Computed values

With Tersoff (force field), we obtain for the (11-20) facet of wurtzite beryllium oxide in P6_3mc, no. 186 (d_slab = 10.8 Å) a surface energy of 0.9 J/m2.

Calculations on the (100) facet of RuCoSi2 in P2_1, no. 4 (d_slab = 13.7 Å) with PBE (remark: doubtful: it includes the strain energy of another functional's geometry) yield a surface energy of 2.5 J/m2.